argutite (GeO₂), diffusion of interstitial cobalt, path: the lowest for long-range travel along one line, charge +3 by HSE06 hybrid DFT (remark: a change of spin could lower the barrier; a rival form or path lies close; not checked against measurements) → migration volume ΔVm = ∂Em/∂P -1.5 Å3, ∂Em/∂ε_biax in the (001) plane, tensile strain positive 380 meV/%, minimum strain derivative of the migration barrier over orientations, uniaxial stress along [100] (tensile strain positive) 93 meV/%, highest change in migration barrier per unit tensile strain over all orientations, uniaxial stress along [100] 116 meV/%
zircon-type HfSiO₄, diffusion of interstitial antimony, path: the lowest for long-range travel along one line, charge +3 by HSE06 hybrid DFT (remark: a rival form or path lies close; not checked against measurements) → migration volume ΔVm = ∂Em/∂P -2.4 Å3, ∂Em/∂ε_biax in the (001) plane, tensile strain positive 17 meV/%, slope of the hopping barrier versus tensile strain for uniaxial loading along [100] 8 meV/%